We ran r2SCAN with HSE06's shift on glassy Se₀.₇₂Ge₀.₂₃Ga₀.₀₅ (remark: a learned potential made the glass; this method failed a lab check: Tauc gap, between like materials) and found that its calculated Eg (Tauc) is 1.661 eV.
We ran r2SCAN with HSE06's shift on glassy Zr₀.₆₆Al₀.₂₁Ta₀.₁₃O₁.₉₆ (remark: a learned potential made the glass) and found that its calculated Eg (Tauc) is 5.021 eV and its refractive index at a wavelength of 633 nm is 2.131.
We ran r2SCAN with HSE06's shift on glassy Te₀.₅₁Ge₀.₄₉ (remark: a learned potential made the glass; this method failed a lab check: Tauc gap, between like materials) and found that its calculated Eg (Tauc) is 0.346 eV.
When glassy Sb₀.₅₆Se₀.₄₄ is calculated with r2SCAN with HSE06's shift (remark: a learned potential made the glass; this method failed a lab check: Tauc gap, between like materials), the calculated Eg (Tauc) is 0.783 eV.
We ran r2SCAN with HSE06's shift on glassy Zr₀.₃₆Hf₀.₃₃Si₀.₃₁O₂ (remark: a learned potential made the glass) and found that its calculated Eg (Tauc) is 5.572 eV and its refractive index at a wavelength of 633 nm is 1.932.
We ran r2SCAN with HSE06's shift on glassy Si₀.₇₅Al₀.₁₆Ge₀.₀₉O₁.₉₂ (remark: a learned potential made the glass) and found that its calculated Eg (Tauc) is 6.195 eV and its refractive index at a wavelength of 633 nm is 1.501.
When amorphous Ge23In10Te67 is calculated with r2SCAN with HSE06's shift (remark: a learned potential made the glass; this method failed a lab check: Tauc gap, between like materials), the calculated Eg (Tauc) is 0.546 eV.
When glassy Ta₀.₇Al₀.₁₃Si₀.₀₉Sc₀.₀₈O₂.₂₅ is calculated with r2SCAN with HSE06's shift (remark: a learned potential made the glass), the calculated Eg (Tauc) is 4.789 eV and the refractive index at a wavelength of 633 nm is 1.984.